First-principles data

Compound; Symmetry; Case; Theory; Remark; Result
NiSi; Pnma; interstitial He diffusion, helium substitutes for and ejects a lattice silicon atom during migration, along [010], where diffusion is fastest; PBEsol + harmonic transition-state theory on rescaled r²SCAN geometries and vibrations; "not checked against measurements; most of the impurity would be trapped at vacancies, so a measured diffusivity would be lower"; "log10 of the diffusion coefficient in m²/s at 100 °C -19.8; log10 of the diffusion coefficient in m²/s at 400 °C -13.6; log10 of the diffusion coefficient in m²/s at 800 °C -10.6; activation energy for diffusion from the Arrhenius slope at 400 °C 1.04 eV; log10 of the diffusion pre-exponential factor D0 (m²/s) at 400 °C -5.8"
V; Im-3m; interstitial O diffusion; r²SCAN + harmonic transition-state theory; "this method missed its lab check on diffusivities; run without spin, though r2SCAN would give the crystal moments"; "log10 of the diffusion coefficient in m²/s at 100 °C -24.2; log10 of the diffusion coefficient in m²/s at 400 °C -16.4; log10 of the diffusion coefficient in m²/s at 800 °C -12.8; activation energy for diffusion from the Arrhenius slope at 400 °C 1.30 eV; log10 of the diffusion pre-exponential factor D0 (m²/s) at 400 °C -6.7"
TiSi2; Fddd; interstitial C diffusion, shortest axis a, longest axis c, along the direction of highest diffusivity, [100]; r²SCAN + harmonic transition-state theory; "not checked against measurements; the barrier for three-dimensional diffusion is at rougher settings"; "log10 of the diffusion coefficient in m²/s at 100 °C -20.2; log10 of the diffusion coefficient in m²/s at 400 °C -14.1; log10 of the diffusion coefficient in m²/s at 800 °C -11.3; activation energy for diffusion from the Arrhenius slope at 400 °C 1.02 eV; log10 of the diffusion pre-exponential factor D0 (m²/s) at 400 °C -6.5"
Fe; Im-3m; interstitial H diffusion, FM order, excluding tunneling contributions; r²SCAN + harmonic transition-state theory on rescaled RPBE geometries and vibrations; "the same calculation in RPBE missed its lab check on activation energies; rough, as the barrier is comparable to kT; this functional tends to overestimate metals' moments"; "log10 of the diffusion coefficient in m²/s at 100 °C -7.9; log10 of the diffusion coefficient in m²/s at 400 °C -7.4; log10 of the diffusion coefficient in m²/s at 800 °C -7.2; activation energy for diffusion from the Arrhenius slope at 400 °C 0.09 eV; log10 of the diffusion pre-exponential factor D0 (m²/s) at 400 °C -6.8"
Co; P63/mmc; interstitial H diffusion, ferromagnetic, no tunneling, in the slowest direction, nearly isotropic; PBEsol + harmonic transition-state theory on rescaled RPBE geometries and vibrations; the same calculation in RPBE missed its lab check on activation energies; "log10 of the diffusion coefficient in m²/s at 100 °C -15.2; log10 of the diffusion coefficient in m²/s at 400 °C -11.1; log10 of the diffusion coefficient in m²/s at 800 °C -9.3; activation energy for diffusion from the Arrhenius slope at 400 °C 0.67 eV; log10 of the diffusion pre-exponential factor D0 (m²/s) at 400 °C -6.1"
Ti; P63/mmc; interstitial O diffusion, along the axis of easiest diffusion, little anisotropy; r²SCAN + harmonic transition-state theory; this method missed its lab check on diffusivities; "log10 of the diffusion coefficient in m²/s at 100 °C -36.4; log10 of the diffusion coefficient in m²/s at 400 °C -22.9; log10 of the diffusion coefficient in m²/s at 800 °C -16.6; activation energy for diffusion from the Arrhenius slope at 400 °C 2.25 eV; log10 of the diffusion pre-exponential factor D0 (m²/s) at 400 °C -6.1"
IrAl; Pm-3m; interstitial O diffusion; r²SCAN+rVV10 + harmonic transition-state theory on rescaled r²SCAN geometries and vibrations; "not checked against measurements; the real crystal is probably full of vacancies, unlike this ideal one; most of the impurity would be trapped at vacancies, so a measured diffusivity would be lower"; "log10 of the diffusion coefficient in m²/s at 100 °C -10.0; log10 of the diffusion coefficient in m²/s at 400 °C -8.7; log10 of the diffusion coefficient in m²/s at 800 °C -8.0; activation energy for diffusion from the Arrhenius slope at 400 °C 0.23 eV; log10 of the diffusion pre-exponential factor D0 (m²/s) at 400 °C -7.0"
W; Im-3m; interstitial B diffusion; r²SCAN+rVV10 + harmonic transition-state theory on rescaled r²SCAN geometries and vibrations; the same calculation in r2SCAN missed its lab check on diffusivities; "log10 of the diffusion coefficient in m²/s at 100 °C -29.7; log10 of the diffusion coefficient in m²/s at 400 °C -19.4; log10 of the diffusion coefficient in m²/s at 800 °C -14.6; activation energy for diffusion from the Arrhenius slope at 400 °C 1.72 eV; log10 of the diffusion pre-exponential factor D0 (m²/s) at 400 °C -6.5"
single H atom inserted into amorphous Ta36Si14N50; -; mean of per-cell values, not corrected for tunneling; PBEsol + harmonic transition-state theory on rescaled r²SCAN geometries and vibrations; "not checked against measurements; a cell of the glass isn't fully settled; for H in metallic glasses such barriers are mostly above the measured ones; a learned potential made the glass; may be off by several orders of magnitude"; "log10 of the diffusion coefficient in m²/s at 25 °C -31.2; log10 of the diffusion coefficient in m²/s at 100 °C -26.2; log10 of the diffusion coefficient in m²/s at 400 °C -17.2"
Os; P63/mmc; interstitial O diffusion, slowest axis, ∥ (001) plane; RPBE + harmonic transition-state theory on rescaled r²SCAN geometries and vibrations; "the same calculation in r2SCAN missed its lab check on diffusivities; most of the impurity would be trapped at vacancies, so a measured diffusivity would be lower; reaching this path from the most stable site may cost more"; "log10 of the diffusion coefficient in m²/s at 100 °C -34.2; log10 of the diffusion coefficient in m²/s at 400 °C -21.7; log10 of the diffusion coefficient in m²/s at 800 °C -15.9; activation energy for diffusion from the Arrhenius slope at 400 °C 2.08 eV; log10 of the diffusion pre-exponential factor D0 (m²/s) at 400 °C -6.1"
single F atom inserted into amorphous Mo2C; -; mean of per-cell values, not corrected for tunneling; r²SCAN + harmonic transition-state theory; "not checked against measurements; a most stable site has a host atom moved to another place, and a lower one may have been missed; an unconverged hop may be higher; a site's energy may be too low, if the glass itself settled; for H in metallic glasses such barriers are mostly above the measured ones; a learned potential made the glass; may be off by several orders of magnitude"; "log10 of the diffusion coefficient in m²/s at 25 °C -43.3; log10 of the diffusion coefficient in m²/s at 100 °C -35.9; log10 of the diffusion coefficient in m²/s at 400 °C -23.0"
Ru; P63/mmc; interstitial Cl diffusion, along the axis of easiest diffusion, little anisotropy; r²SCAN+rVV10 + harmonic transition-state theory on rescaled r²SCAN geometries and vibrations; "not checked against measurements; the small cell strains the interstitial, raising its energy; the small cell strains the saddle, raising its energy; most of the impurity would be trapped at vacancies, so a measured diffusivity would be lower"; "log10 of the diffusion coefficient in m²/s at 100 °C -18.6; log10 of the diffusion coefficient in m²/s at 400 °C -13.1; log10 of the diffusion coefficient in m²/s at 800 °C -10.7; activation energy for diffusion from the Arrhenius slope at 400 °C 0.89 eV; log10 of the diffusion pre-exponential factor D0 (m²/s) at 400 °C -6.5"
TiAl3; I4/mmm; interstitial H diffusion, over-barrier hopping only, along the fastest axis, (001) in-plane; RPBE + harmonic transition-state theory on rescaled r²SCAN geometries and vibrations; not checked against measurements; "log10 of the diffusion coefficient in m²/s at 100 °C -11.8; log10 of the diffusion coefficient in m²/s at 400 °C -9.2; log10 of the diffusion coefficient in m²/s at 800 °C -8.1; activation energy for diffusion from the Arrhenius slope at 400 °C 0.41 eV; log10 of the diffusion pre-exponential factor D0 (m²/s) at 400 °C -6.1"
Pd; Fm-3m; interstitial Cl diffusion; PBEsol + harmonic transition-state theory on rescaled r²SCAN geometries and vibrations; "not checked against measurements; run without spin, though r2SCAN would give the crystal moments; most of the impurity would be trapped at vacancies, so a measured diffusivity would be lower"; "log10 of the diffusion coefficient in m²/s at 100 °C -13.8; log10 of the diffusion coefficient in m²/s at 400 °C -10.5; log10 of the diffusion coefficient in m²/s at 800 °C -8.9; activation energy for diffusion from the Arrhenius slope at 400 °C 0.56 eV; log10 of the diffusion pre-exponential factor D0 (m²/s) at 400 °C -6.3"
Re; P63/mmc; interstitial H diffusion, parallel to [001] (direction of maximum diffusivity), quantum tunneling not included; RPBE + harmonic transition-state theory on rescaled r²SCAN geometries and vibrations; the same calculation in r2SCAN missed its lab check on activation energies; "log10 of the diffusion coefficient in m²/s at 100 °C -13.5; log10 of the diffusion coefficient in m²/s at 400 °C -10.2; log10 of the diffusion coefficient in m²/s at 800 °C -8.8; activation energy for diffusion from the Arrhenius slope at 400 °C 0.53 eV; log10 of the diffusion pre-exponential factor D0 (m²/s) at 400 °C -6.3"
Ru2Al3; I4/mmm; Cl migration by the interstitial mechanism, in the slowest direction, along [001]; r²SCAN + harmonic transition-state theory; "not checked against measurements; most of the impurity would be trapped at vacancies, so a measured diffusivity would be lower; reaching this path from the most stable site may cost more"; "log10 of the diffusion coefficient in m²/s at 100 °C -45.1; log10 of the diffusion coefficient in m²/s at 400 °C -27.5; log10 of the diffusion coefficient in m²/s at 800 °C -19.4; activation energy for diffusion from the Arrhenius slope at 400 °C 2.91 eV; log10 of the diffusion pre-exponential factor D0 (m²/s) at 400 °C -5.7"
TaC; Fm-3m; interstitial O diffusion; RPBE + harmonic transition-state theory on rescaled r²SCAN geometries and vibrations; "not checked against measurements; most of the impurity would be trapped at vacancies, so a measured diffusivity would be lower"; "log10 of the diffusion coefficient in m²/s at 100 °C -18.4; log10 of the diffusion coefficient in m²/s at 400 °C -13.2; log10 of the diffusion coefficient in m²/s at 800 °C -10.8; activation energy for diffusion from the Arrhenius slope at 400 °C 0.87 eV; log10 of the diffusion pre-exponential factor D0 (m²/s) at 400 °C -6.7"
NbAl3; I4/mmm; interstitial O diffusion, along the fastest diffusion direction, in the (001) plane; r²SCAN + harmonic transition-state theory; not checked against measurements; "log10 of the diffusion coefficient in m²/s at 100 °C -14.1; log10 of the diffusion coefficient in m²/s at 400 °C -10.8; log10 of the diffusion coefficient in m²/s at 800 °C -9.2; activation energy for diffusion from the Arrhenius slope at 400 °C 0.55 eV; log10 of the diffusion pre-exponential factor D0 (m²/s) at 400 °C -6.6"
Ti2N; P42/mnm; interstitial H diffusion, over-barrier hopping only, D_min direction, lying in the (001) plane; r²SCAN+rVV10 + harmonic transition-state theory on rescaled r²SCAN geometries and vibrations; "not checked against measurements; rough, as the barrier is comparable to kT"; "log10 of the diffusion coefficient in m²/s at 100 °C -19.6; log10 of the diffusion coefficient in m²/s at 400 °C -13.9; log10 of the diffusion coefficient in m²/s at 800 °C -11.2; activation energy for diffusion from the Arrhenius slope at 400 °C 0.96 eV; log10 of the diffusion pre-exponential factor D0 (m²/s) at 400 °C -6.7"
TiSi; Pnma; interstitial H diffusion, excluding tunneling effects, slowest principal axis of D, parallel to [001]; PBEsol + harmonic transition-state theory on rescaled r²SCAN geometries and vibrations; not checked against measurements; "log10 of the diffusion coefficient in m²/s at 100 °C -18.1; log10 of the diffusion coefficient in m²/s at 400 °C -12.7; log10 of the diffusion coefficient in m²/s at 800 °C -10.2; activation energy for diffusion from the Arrhenius slope at 400 °C 0.90 eV; log10 of the diffusion pre-exponential factor D0 (m²/s) at 400 °C -5.9"
PtAl2; Fm-3m; O migration by the interstitial mechanism; r²SCAN+rVV10 + harmonic transition-state theory on rescaled r²SCAN geometries and vibrations; "not checked against measurements; a lower, broken-up form of the interstitial isn't counted"; "log10 of the diffusion coefficient in m²/s at 100 °C -10.2; log10 of the diffusion coefficient in m²/s at 400 °C -8.8; log10 of the diffusion coefficient in m²/s at 800 °C -8.2; activation energy for diffusion from the Arrhenius slope at 400 °C 0.22 eV; log10 of the diffusion pre-exponential factor D0 (m²/s) at 400 °C -7.2"
TaN; P-62m; interstitial H diffusion, parallel to [001] (direction of maximum diffusivity), quantum tunneling not included; r²SCAN+rVV10 + harmonic transition-state theory on rescaled r²SCAN geometries and vibrations; not checked against measurements; "log10 of the diffusion coefficient in m²/s at 100 °C -38.5; log10 of the diffusion coefficient in m²/s at 400 °C -23.9; log10 of the diffusion coefficient in m²/s at 800 °C -17.1; activation energy for diffusion from the Arrhenius slope at 400 °C 2.44 eV; log10 of the diffusion pre-exponential factor D0 (m²/s) at 400 °C -5.6"
CuAl2; I4/mcm; interstitial Br diffusion, slowest axis, ∥ (001) plane; r²SCAN+rVV10 + harmonic transition-state theory on rescaled r²SCAN geometries and vibrations; "not checked against measurements; the small cell strains the interstitial, raising its energy; the small cell strains the saddle, raising its energy; the whole cell distorts at a saddle, so it may depend much on the cell's size; one saddle of the network is mostly a move of host atoms, with an assumed prefactor; one hop wasn't confirmed by a DFT saddle, so a barrier may be higher; most of the impurity would be trapped at vacancies, so a measured diffusivity would be lower"; "log10 of the diffusion coefficient in m²/s at 100 °C -33.4; log10 of the diffusion coefficient in m²/s at 400 °C -21.0; log10 of the diffusion coefficient in m²/s at 800 °C -15.3; activation energy for diffusion from the Arrhenius slope at 400 °C 2.05 eV; log10 of the diffusion pre-exponential factor D0 (m²/s) at 400 °C -5.7"
TaSi2; P6222; F migration by the interstitial mechanism, in the slowest direction, nearly isotropic; RPBE + harmonic transition-state theory on rescaled r²SCAN geometries and vibrations; "not checked against measurements; most of the impurity would be trapped at vacancies, so a measured diffusivity would be lower"; "log10 of the diffusion coefficient in m²/s at 100 °C -13.6; log10 of the diffusion coefficient in m²/s at 400 °C -10.5; log10 of the diffusion coefficient in m²/s at 800 °C -9.1; activation energy for diffusion from the Arrhenius slope at 400 °C 0.51 eV; log10 of the diffusion pre-exponential factor D0 (m²/s) at 400 °C -6.6"